Computed values

1. thallium tin fluoride (TlSnF₃) (space group Pm3̄m): PBEsol theoretical lowest direct band-gap energy E_dir 1.520 eV
2. A-type La₂O₃, (0001) biaxial strain, ε = -3%: GW (G0W0 from PBE) (remark: doubtful: the step to a band edge, which was taken from another method's bands, may not hold here) theoretical lowest direct band-gap energy E_dir 5.347 eV; vs experiment: La2O3 (C-form, Ia-3): optical gap = 5.6 eV (film, onset of strong absorption, UV absorption edge)
3. Na5LiS6 (space group Amm2), +2.4% biaxial strain in the (010) plane: HSE06@PBE theoretical lowest direct band-gap energy E_dir 2.643 eV
4. Sb₄SSe₃Te₂, 2D slab: PBE0@PBE theoretical lowest direct band-gap energy E_dir 1.663 eV